Computed values

According to SCAN, Sn substituting for In in Y3InO [Pm-3m] (1 in 8) (remark: doubtful: it includes the strain energy of another functional's geometry) has a substitution energy of 0.16 eV.
According to r²SCAN, the (110) surface plane of AgAl8 [I4/mmm, tetragonal] (12.1 Å film) has a work function of 4.49 eV.
At the r²SCAN level, a neutral oxygen vacancy (VO) in Sr2Fe2OS2F2 [I4/mmm, tetragonal] (36-atom cell) (remark: doubtful) shows a net spin moment of the cell of 30 μB.
According to r²SCAN, a neutral barium-on-calcium antisite defect (BaCa) in BaCa [R-3m, rhombohedral] (32-atom cell, Ca-rich) has a formation energy of -0.23 eV.